DFT results

Within vdW-DF, cubic TiFe2Rh [F-43m, no. 216] (remark: doubtful: it includes the strain energy of another functional's geometry) is found to have a heat of formation of -0.28 eV atom⁻¹.
Within WC, Sc6PtCu5 [Cmmm] (remark: doubtful: it includes the strain energy of another functional's geometry) is found to have a heat of formation of -0.44 eV atom⁻¹.
rhombohedral Ba4Pd2Au [R-3m, no. 166] was studied in MS-PBEl (remark: doubtful: it includes the strain energy of another functional's geometry), where its heat of formation equals -0.47 eV atom⁻¹.
Fe5Ni3B4 [Amm2] was studied in DFT (PBEsol), where its heat of formation equals -0.33 eV atom⁻¹.
Within HSE06 hybrid DFT, monoclinic Ca2ZnNSb [P2_1/m, no. 11] is found to have a heat of formation of -0.81 eV atom⁻¹.
Within MACE-MPA-0 (machine-learned potential), orthorhombic MgCd2Y3Au2Ag [Amm2, no. 38] is found to have a heat of formation of -0.59 eV atom⁻¹.
Within PET-OMAD-S (machine-learned potential), Mg5S4Te [I4/m] is found to have a heat of formation of -1.31 eV atom⁻¹.
Sr2Ti2AsSbOF2 [I4mm] was studied in SevenNet-0 (machine-learned potential), where its heat of formation equals -2.33 eV atom⁻¹.
Nb2Te3Se3 [Pm] was studied in DFT-LDA (remark: doubtful: it includes the strain energy of another functional's geometry), where its heat of formation equals -0.51 eV atom⁻¹.
Within BEEF-vdW, trigonal Au4In3Sn3 [P3m1, no. 156] is found to have a heat of formation of -0.15 eV atom⁻¹.
Within SevenNet-l3i5 (machine-learned potential), rhombohedral La2CoSi [R3m, no. 160] (remark: doubtful: it relaxed to a cell whose proportions differ from the given one's by over 8%) is found to have a heat of formation of -0.52 eV atom⁻¹.
Within rVV10, a 2D sheet of triclinic AgBSe2 [P-1, no. 2] (1-layer-thick film) is found to have a heat of formation of 0.09 eV atom⁻¹.